Calculated properties

DFT-HSE06 run on stannite SnCdCu2S4, 1.5 GPa finished: change in volume = -2.126 %
SevenNet-0 (machine-learned potential) run on InZn2AgS4 in I-42m finished: lowest optical phonon at the zone centre (negative if imaginary) = 64.13 cm⁻¹
DFT-HSE06 run on Mg5SSe4 in Immm, 8 GPa finished: calculated smallest direct gap = 2.914 eV
DFT-PBEsol run on LiCa2AgCl6 in R3 (remark: doubtful) finished: hole mass (harmonic mean over directions) = 3.484 m_e